Simulation summary

A two-dimensional (2D) nanosheet of SnGeSe$_{2}$ [P2$_{1}$/m] (thickness of 4 layers) was studied in rev-vdW-DF2, where its cleavage energy equals 0.5 J/m². Within revPBE+D3(BJ), In$_{2}$Ga$_{2}$AlP$_{5}$ (11$\bar{2}$0) [R3m] (7.9 Å slab) is found to have an electron affinity of 3.9 eV. zinc-blende InN (110) (7.1 Å slab) was studied in PBE (remark: doubtful: it includes the strain energy of another functional's geometry), where its surface energy equals 1.3 J/m². SnGeSi$_{2}$C$_{4}$ [Pm] was studied in HSE06@PBE, where its calculated band gap equals 1.7 eV.